Calculated properties

## rhombohedral Zr8Ga4BC3 (space group R-3m, rhombohedral)
r2SCAN results
density: 6.397 g/cm^3
average nearest-neighbor distance: 2.476 Å
lattice constant a: 6.707 Å
c: 21.10 Å
avg. distance from C to its 6 NNs: 2.316 Å
avg. distance from B to its 6 NNs: 2.348 Å

## Cs2AlGaH4 (space group Pm)
r2SCAN results
density: 3.291 g/cm^3
avg. distance from Al to its 2 NNs: 1.668 Å

## tetragonal K2ZrCl4Br2 (space group I4/m, tetragonal)
HSE06 results
density: 2.733 g/cm^3
average nearest-neighbor distance: 2.688 Å
lattice constant a: 7.299 Å
c: 10.74 Å
avg. distance from K to its 12 NNs: 3.725 Å

## cubic ZrV3N4 (space group Pm-3m, cubic)
r2SCAN results
density: 6.435 g/cm^3
average nearest-neighbor distance: 2.131 Å
lattice constant a: 4.262 Å
avg. distance from Zr to its 6 NNs: 2.131 Å
avg. distance from V to its 6 NNs: 2.131 Å

## Pd14BiPbAs4 (space group Cmmm)
PBEsol results
density: 11.08 g/cm^3
average nearest-neighbor distance: 2.561 Å
lattice constant a: 5.731 Å
b: 20.06 Å
c: 5.750 Å
avg. distance from Bi to its 12 NNs: 2.902 Å

## Ba5Zn4Cd2 (space group Amm2)
r2SCAN results
density: 5.423 g/cm^3
average nearest-neighbor distance: 3.139 Å
lattice constant a: 11.33 Å
b: 5.984 Å
c: 10.59 Å
avg. distance from Zn to its 3 NNs: 2.662 Å

## triclinic CuHg2BSe3S (space group P1, triclinic)
r2SCAN results
density: 7.134 g/cm^3
average nearest-neighbor distance: 2.199 Å
average distance from S to the nearest atom: 1.904 Å
average distance from Se to the nearest atom: 2.095 Å

## HfZrIr6Ge8 (space group Cm)
r2SCAN results
density: 12.44 g/cm^3
average nearest-neighbor distance: 2.500 Å
lattice constant a: 11.38 Å
b: 7.610 Å
c: 8.374 Å
β (conventional cell): 132.5 deg